Simulation summary

According to r²SCAN, Ta₂VC₂ in R-3m has a magnetic moment per atom of 0.00 μ_B/atom.

At the rev-vdW-DF2 level, HgSbAs in I2₁2₁2₁ shows a density of 7.64 g/cm³, an E_compound − E_competing phases of 89 meV atom⁻¹ and a DOS(E_F) of 0.18 per eV per atom.

At the r²SCAN level, ZrP₂Se₆ in P4₂/m shows a magnetic moment per atom of 0.00 μ_B/atom.

According to diffusion Monte Carlo on cohesion (with LDA's fixed nodes), orthorhombic Sb₂O₃ in Pccn has a DMC atomization energy per atom of 4.15 eV per atom. When Sb2O3 (phase not stated) is measured, the cohesive energy is 4.0547 eV per atom (0 K).

At the r2SCAN+U level, A-site-ordered perovskite SrCu₃Sn₄O₁₂ shows a bulk modulus of 199 GPa.

At the HSE level, Rb₂K₄Co₂O₅ in P4₂/mnm shows a calculated direct band gap of 2.94 eV.

At the r²SCAN level, the BaZnPF(102) surface in P4/nmm shows a valence band maximum below the vacuum level of 3.44 eV.

According to r²SCAN, the (111) surface of Ca3Ga2O6 in P21/c has a surface energy σ of 0.80 J/m².

According to diffusion Monte Carlo on cohesion (with LDA's fixed nodes, against r2SCAN), Ca2NBr in R-3m has a DMC correction to the cohesive energy of -0.14 eV per atom.

According to r²SCAN, NaHgAsO₄ in Cmcm has a V/N of 13.8 A^3/atom.

According to r2SCAN, Reuss's bound at 300 K, CaF2-type NiSi₂ has a bulk modulus in the Reuss approximation at T = 300 K from the r2SCAN meta-GGA of 154.7 GPa.

According to r²SCAN, the HfCuSi(112) surface in Pnma has an E_vac − E_F of 4.32 eV.

According to HSE, CuBeGaSe₃ in Cm has a calculated direct band gap of 1.79 eV and a calculated E_gap with SO coupling of 1.77 eV.

According to r²SCAN, Ca₂TiTaO₆ in P2₁/m has a V/N of 11.8 A^3/atom.

According to r²SCAN, CaIrSn₂ in Cmcm has a magnetic moment per atom of 0.00 μ_B/atom.

According to r2SCAN+rVV10, the C₄N₄Te(100) surface in P2₁2₁2₁ has a surface energy σ of 0.22 J/m².